film of RuAl(100) [Pm-3m] on KPrTe2(10-14) [R-3m]; r2SCAN+rVV10 with HSE06 band edges (remark: this method failed a lab check: a barrier's change between two metals on one substrate; 4f levels left out); Schottky barrier Φn: 0.286 eV; Schottky barrier Φp: 1.32 eV
Fd-3m LuRh2(100) on Ibam Ba2ZnBi2(010); r2SCAN+rVV10 with HSE06 band edges (remark: this method failed a lab check: a barrier's change between two metals on one substrate); Schottky barrier Φn: 0.185 eV; Schottky barrier Φp: -0.153 eV
Pnma Fe3C(010) on P63/mmc Na3As(10-10); r2SCAN+rVV10 with HSE06 band edges (remark: this method failed a lab check: a barrier's change between two metals on one substrate); Schottky barrier Φn: -0.136 eV; Schottky barrier Φp: 0.852 eV
P63/mmc Nd(0001) on I41/a CaZnF4(101), fit 2; r2SCAN+rVV10 with HSE06 band edges (remark: this method failed a lab check: a barrier's change between two metals on one substrate; 4f levels left out); Schottky barrier Φn: 0.850 eV; Schottky barrier Φp: 6.97 eV
film of K(110) [Im-3m] on MoS2(0001) [P63/mmc]; r2SCAN+rVV10 with HSE06 band edges (remark: this method failed a lab check: a barrier's change between two metals on one substrate); Schottky barrier Φn: 0.398 eV; Schottky barrier Φp: 1.05 eV
film of Al(110) [Fm-3m] on AlP(110) [F-43m]; r2SCAN+rVV10 with HSE06 band edges (remark: this method failed a lab check: a barrier's change between two metals on one substrate); Schottky barrier Φn: 0.718 eV; Schottky barrier Φp: 1.55 eV
film of Hf3AlN(001) [Cmcm] on CaMg2Sb2(0001) [P-3m1]; r2SCAN+rVV10 with HSE06 band edges (remark: this method failed a lab check: a barrier's change between two metals on one substrate); Schottky barrier Φn: 0.420 eV; Schottky barrier Φp: 0.755 eV
film of ScB2(11-20) [P6/mmm] on Y3GaO6(110) [Cmc21]; r2SCAN+rVV10 with HSE06 band edges (remark: this method failed a lab check: a barrier's change between two metals on one substrate); Schottky barrier Φn: 1.08 eV; Schottky barrier Φp: 4.36 eV
film of ZrC(100) [Fm-3m] on Ag2GeO3(001) [P212121]; r2SCAN+rVV10 with HSE06 band edges (remark: this method failed a lab check: a barrier's change between two metals on one substrate); Schottky barrier Φn: -0.0393 eV; Schottky barrier Φp: 1.28 eV
film of TiSi2(001) [Cmcm] on InGaZnO4(11-20) [R3m]; r2SCAN+rVV10 with HSE06 band edges (remark: this method failed a lab check: a barrier's change between two metals on one substrate); Schottky barrier Φn: -0.117 eV; Schottky barrier Φp: 3.10 eV
Co(0001)–single-layer GaTe interface; r2SCAN+rVV10 with HSE06 band edges (remark: this method failed a lab check: a barrier's change between two contacts, against spectra); Schottky barrier Φn: 0.573 eV; Schottky barrier Φp: 1.55 eV
film of Hf2S(0001) [P63/mmc] on CuAlO2(10-10) [P63/mmc]; r2SCAN+rVV10 with HSE06 band edges (remark: this method failed a lab check: a barrier's change between two metals on one substrate); Schottky barrier Φn: 1.22 eV; Schottky barrier Φp: 2.28 eV
film of TiW(110) [Fd-3m] [bcc (110)] on BaSrTi2O6(100) [I4mm] [perovskite (110)]; r2SCAN+rVV10 with HSE06 band edges (remark: this method failed a lab check: a barrier's change between two metals on one substrate); Schottky barrier Φn: 0.0744 eV; Schottky barrier Φp: 3.23 eV
film of In(101) [I4/mmm] on ScAlO3(110) [Pnma]; r2SCAN+rVV10 with HSE06 band edges (remark: this method failed a lab check: a barrier's change between two metals on one substrate); Schottky barrier Φn: 2.49 eV; Schottky barrier Φp: 4.05 eV
film of Ta(110) [Im-3m] on LaRhO3(100) [Pnma], fit 2; r2SCAN+rVV10 with HSE06 band edges (remark: this method failed a lab check: a barrier's change between two metals on one substrate); Schottky barrier Φn: 0.504 eV; Schottky barrier Φp: 1.64 eV
BaGe–SiGe(110) interface; r2SCAN with HSE06 band edges; Schottky barrier Φn: 0.802 eV; Schottky barrier Φp: 0.232 eV
Cr3Ge–SiGe(110) interface; r2SCAN with HSE06 band edges; Schottky barrier Φn: 0.690 eV; Schottky barrier Φp: 0.345 eV
Ru(0001) coating on CaZrO3(001) (orthorhombic perovskite structure); r2SCAN+rVV10 with HSE06 band edges; Schottky barrier Φn: 1.90 eV
C49-TiSi2 on InP(110); r2SCAN with HSE06 band edges (remark: this method failed a lab check: a barrier's change between two contacts on one III–V crystal; this method failed a lab check: a barrier's change between two nitrides or other such compounds on Si or Ge); Schottky barrier Φn: 0.425 eV; Schottky barrier Φp: 0.911 eV
film of Cu(111) [Fm-3m] on CaSnO3(0001) [R-3]; r2SCAN+rVV10 with HSE06 band edges (remark: this method failed a lab check: a barrier's change between two metals on one substrate); Schottky barrier Φn: 1.15 eV; Schottky barrier Φp: 3.65 eV
film of ScSb(100) [Fm-3m] on Sr2TiO4(001) [I4/mmm]; r2SCAN+rVV10 with HSE06 band edges (remark: this method failed a lab check: a barrier's change between two metals on one substrate); Schottky barrier Φn: 0.720 eV; Schottky barrier Φp: 2.81 eV
film of Sn(110) [I41/amd] on BN(110) [F-43m]; r2SCAN+rVV10 with HSE06 band edges (remark: this method failed a lab check: a barrier's change between two metals on one substrate); Schottky barrier Φn: 2.74 eV; Schottky barrier Φp: 3.06 eV
film of MoO2(010) [P21/c] on Mg2NF(001) [I41/amd]; r2SCAN+rVV10 with HSE06 band edges (remark: this method failed a lab check: a barrier's change between two metals on one substrate); Schottky barrier Φn: 2.15 eV; Schottky barrier Φp: 1.52 eV
film of CoSi(111) [P213] on K2Se(111) [Fm-3m]; r2SCAN+rVV10 with HSE06 band edges (remark: this method failed a lab check: a barrier's change between two metals on one substrate); Schottky barrier Φn: 1.31 eV; Schottky barrier Φp: 1.65 eV